crystal & symmetry & system & theory & remark & result \\
\hline
monoclinic HfO2 & P2_1/c, monoclinic & hydrogen-indium pair (H_i–In_Hf), q = 0, point group C1 & PBEsol at r2SCAN's lattice & - & H-O bond distance at the defect site 0.992 Å; H···A distance (A = nearest acceptor faced by the defect H, here O) 1.941 Å \\
N on O's site in amorphous In-Ga oxide (In:Ga = 1:1) & - & at an O site originally bonded to Ga at 1.84 Å, Ga at 1.84 Å, In at 2.18 Å, Fermi level at the conduction band minimum, against ½N2 and ½O2 & HISS & a learned potential made the glass; not checked against measurements, and a related check on crystals missed; a single hole may be bound too weakly; one site in one model & charged-state formation energy (q = 0) 4.62 eV \\